DFT results

Compound, Space group, Method, Result
Ta₈Au, No. 139, r²SCAN, elastic constant (C11) 297 GPa; elastic constant (C12) 166 GPa; elastic constant (C13) 167 GPa; elastic constant (C33) 281 GPa; elastic constant (C44) 86.8 GPa; elastic constant (C66) 91.2 GPa
Sc₆SbAs₂Te₃, No. 12, r²SCAN, resistivity times mean free path along worst axis 49.7 ×10⁻¹⁶ Ω m²
NiIn₃, No. 63, r²SCAN, field gradient Vzz (Ni) -1.29 ×10²¹ V/m²; field gradient's asymmetry (Ni) 0.49; quadrupole coupling size (Ni) 5.05 MHz; highest NQR line (Ni) 2.62 MHz
V5Mo4Pd, P4/mmm, r²SCAN, magnetisation 0.13 T; spin polarisation at Fermi level 27 %
Ti₆Pd₅Zn, No. 65, r²SCAN, volume 15 Å³/atom
HgVBr₂, No. 13, r2SCAN+U+rVV10, calculated least direct gap 2.67 eV; calculated band gap with spin-orbit coupling 2.36 eV
MgAg₄Sb₂, No. 166, r²SCAN, quadrupole coupling size (Sb) 81.6 MHz; highest NQR line (Sb) 24.5 MHz
Ba₂Pt₄AgGa₃, No. 115, r²SCAN, bulk modulus 95 GPa
Na₂AuF₆, No. 14, r²SCAN, "sizes of spin moments (with spin-orbit coupling, Au) 0.39 μB; net spin moment (with spin-orbit coupling) 0.99 μB per formula unit"
Cu₂HfTeS₂, No. 12, r²SCAN, "electrons per atom (filled shells, Cu 3d) 9.7; band centre from the valence band top (filled shells, Cu 3d) -2.97 eV; electrons per atom (filled shells, Hf 5d) 2.9; electrons per atom (filled shells, Te 5s) 1.7; band centre from the valence band top (filled shells, Te 5s) -12.20 eV; electrons per atom (filled shells, Te 5p) 4.6"
SrPtGa, No. 62, r²SCAN, plasma frequency 3.71 eV; rms Fermi velocity 3.84 ×10⁵ m/s; resistivity times mean free path 15.3 ×10⁻¹⁶ Ω m²; lowest plasma frequency 3.39 eV; highest plasma frequency 4.24 eV; resistivity times mean free path along best axis 13.2 ×10⁻¹⁶ Ω m²
CaInTaO5, C2/c, r²SCAN, "electrons per atom (filled shells, In 5s) 0.5; band centre from the valence band top (filled shells, In 5s) -4.96 eV; electrons per atom (filled shells, In 5p) 0.7; band centre from the valence band top (filled shells, In 5p) -2.94 eV; electrons per atom (filled shells, Ta 5d) 2.3; band centre from the valence band top (filled shells, Ta 5d) -3.54 eV"
Zr₂Ti₂In₃, No. 65, r²SCAN, "electrons per atom (filled shells, In 5p) 2.4; band centre from the Fermi level (filled shells, In 5p) -2.91 eV"
CaZn2Al6, P4/mmm, r²SCAN, nearest neighbours (Zn–Zn) 2.47 Å; nearest neighbours (Zn–Al) 2.60 Å; nearest neighbours (Al–Al) 2.84 Å; nearest neighbours (Ca–Zn) 3.10 Å
Mg5PdAu2In2, P4/mbm, r²SCAN, "electrons per atom (filled shells, Pd 4d) 9.7; band centre from the Fermi level (filled shells, Pd 4d) -3.42 eV; electrons per atom (filled shells, Au 5d) 9.8; band centre from the Fermi level (filled shells, Au 5d) -5.26 eV; electrons per atom (filled shells, In 5s) 1.5; band centre from the Fermi level (filled shells, In 5s) -5.22 eV"
Ta2P5, Pnma, r²SCAN, reflectance (450 nm) 45 %; reflectance (550 nm) 44 %; reflectance (633 nm) 45 %; reflectance (650 nm) 44 %